First-principles data

[r²SCAN on HSE06 geometries] c-indium oxide, N-Ge pair (N_O–Ge_In), charge +3, spin 1/2, on the In site with 6 O at a mean 2.19 Å, about C1 symmetry, nucleus: In with 6 O at 2.11 to 2.30 Å, 3.21 Å from the atom with the most spin: ¹¹⁵In nuclear quadrupole coupling constant = 167 MHz, Voronoi spin population of the atom = 0.009 electrons